DFT (r2SCAN) gives Fe on Al's site at the As core of the 90° Shockley partial in AlAs (F-43m) (Burgers vector 1/6⟨112⟩, line along ⟨110⟩, glide plane (111), core structure: glide set, with the double-period reconstruction, one defect per 16.1 Å of line) a distance between iron and its closest atom in the bulk, charge -1 of 2.45 Å, a Löwdin charge of Fe in the bulk, charge state -1 of 0.98 e and a Hirshfeld μ(Fe), bulk site, charge state -1 of 3.38 Bohr magnetons.

DFT (r2SCAN) predicts that Fe on Si's site at the C core of the basal 90° Shockley partial in SiC (P63mc) (4H polytype, Burgers vector 1/3⟨1-100⟩, line along ⟨11-20⟩, glide plane (0001), core structure: glide set, with the double-period reconstruction, one defect per 12.3 Å of line) has a dNN(Fe) at the dislocation core, q = 0 of 1.92 Å, a net atomic charge of Fe at the dislocation core from Löwdin population analysis, charge state 0 of 1.30 e, a Hirshfeld μ(Fe), core site, charge state 0 of 3.22 Bohr magnetons, a distance of the lowest-energy site from the dislocation core centre, charge state 0 of 0.7 Å and a ΔV/V (Voronoi) of its most favorable site in the clean core (q = 0) of 5.9 %.

DFT (r2SCAN) gives Fe on Ga's site at the perfect basal screw dislocation in GaN (P63mc) (Burgers vector 1/3⟨11-20⟩, line along ⟨11-20⟩, core structure: shuffle set, in the middle of a six-membered ring, one defect per 12.7 Å of line) a dNN(Fe) at the dislocation core, q = 0 of 1.91 Å, a net atomic charge of Fe at the dislocation core from Löwdin population analysis, charge state 0 of 1.54 e, a Hirshfeld μ(Fe), core site, charge state 0 of 3.86 Bohr magnetons, a distance of the lowest-energy site from the dislocation core centre, charge state 0 of 1.9 Å and a ΔV/V (Voronoi) of its most favorable site in the clean core (q = 0) of 2.1 %.